{"formula": "GeH₄* on bixbyite In₂O₃(111) fluorinated with 3.4 bridging F per nm²", "case": "undissociated, 0.56 molecules/nm²", "xc": "HSE06-D3//r2SCAN+rVV10", "remark": "not checked against measurements; at best metastable, as a reacted form is lower in r2SCAN+rVV10", "electronic adsorption energy ΔE_ads, exothermic negative [eV]": -0.55}
{"formula": "HCl adsorbed on Si-terminated CoSi2(111) precovered with 10.8 H per nm²", "case": "1.12 nm² cell", "xc": "r2SCAN+rVV10//rev-vdW-DF2", "remark": "the same calculation in rev-vdW-DF2 missed its lab check on clean surfaces", "adsorbate binding energy (negative = attractive) [eV]": -0.26, "shift in adsorption energy vs. the clean surface (positive if weaker) [eV]": -0.04}